With DFT (PBEsol), we obtain for Hf on Ge's site in diamond-cubic Ge (Fd-3m) (neutral, Hf relaxed off the site, like an interstitial beside a vacancy) (remark: rough, as its electronic state depends on the k-points; the host's gap nearly or wholly closes in this functional; rough, as an atom is too loosely held to be harmonic; sensitive to a small gap between the defect's levels) a Hf–Ge stretching force constant for the 3 nearest Ge atoms among the neighbors of Hf and of its initial site of 6.1 eV/Å², a Hf–Ge stretching force constant for the 4th to 6th nearest Ge among the neighbors of Hf and of its initial site of 5.4 eV/Å², a Hf–Ge stretching force constant for the 7th to 9th nearest Ge among the neighbors of Hf and of its initial site of 2.0 eV/Å² and a Hf–Ge stretching force constant for the 10th nearest Ge among the neighbors of Hf and of its initial site of 0.5 eV/Å².